Q: What does GFN1-xTB (tight binding) give for 14H-SiC in P3m1 (-0.75% biaxial strain in the (10-10) plane)?
A: The ΔE vs. the undeformed cell is 1.830 meV/atom and the average in-plane stress (tensile positive) is -3.480 GPa.

Q: What does r²SCAN give for zinc blende boron phosphide in F-43m (uniaxially strained by +1.5% along [111])?
A: The ΔE vs. the undeformed cell is 3.406 meV/atom and the uniaxial stress (+ tensile, − compressive) is 6.168 GPa.

Task: estimate the PBE+D3(BJ) result for SnGe2Si3N8 in Pm (uniaxially strained by -1% along [001]).
Answer: ΔE vs. the undeformed cell 0.826 meV/atom and uniaxial stress (+ tensile, − compressive) -2.181 GPa

Q: What does GFN1-xTB (tight binding) give for SnSi3C4 in P-43m (uniaxially strained by -0.8% along [111])?
A: The ΔE vs. the undeformed cell is 0.833 meV/atom and the uniaxial stress (+ tensile, − compressive) is -2.877 GPa.

Task: estimate the MACE-MPA-0 (machine-learned potential) result for Chevrel-phase NaMo6Se8 (under biaxial strain of +3% in the (10-10) plane, other dimensions fixed).
Answer: ΔE vs. the undeformed cell 9.091 meV/atom and average in-plane stress (tensile positive) 2.033 GPa

Task: estimate the SevenNet-0 (machine-learned potential) result for kesterite CZTSe in I-4 (-0.75% biaxial strain parallel to (001)).
Answer: ΔE vs. the undeformed cell 0.394 meV/atom and average in-plane stress (tensile positive) -0.351 GPa

Task: estimate the EAM (force field) result for B11 TiAg (uniaxially strained by +0.75% along [001]).
Answer: ΔE vs. the undeformed cell 0.157 meV/atom and uniaxial stress (+ tensile, − compressive) 0.321 GPa

Q: What does PET-OMAD-S (machine-learned potential) give for W3MoO12 in P4 (under biaxial strain of +2% in the (001) plane, other dimensions fixed)?
A: The ΔE vs. the undeformed cell is 5.560 meV/atom and the average in-plane stress (tensile positive) is 4.086 GPa.

Q: What does GGA-PBEsol give for strontium hafnate (SrHfO3) in P4/mbm (uniaxially strained by +1.5% along [110])?
A: The ΔE vs. the undeformed cell is 2.430 meV/atom and the uniaxial stress (+ tensile, − compressive) is 4.056 GPa.

Task: estimate the MACE-MPA-0 (machine-learned potential) result for Na2SO in P31m (-2% biaxial strain parallel to (0001)).
Answer: ΔE vs. the undeformed cell 3.277 meV/atom and average in-plane stress (tensile positive) -1.502 GPa

Task: estimate the r²SCAN result for Mg2SnSiO6 in R3 (+1.5% biaxial strain in the (0001) plane).
Answer: ΔE vs. the undeformed cell 6.223 meV/atom and average in-plane stress (tensile positive) 6.677 GPa

Q: What does PET-OMat-S (machine-learned potential) give for Pb4SSe3 in P4/mmm (-4.5% uniaxial deformation along [001], cell otherwise fixed)?
A: The ΔE vs. the undeformed cell is 25.76 meV/atom and the uniaxial stress (+ tensile, − compressive) is -6.941 GPa.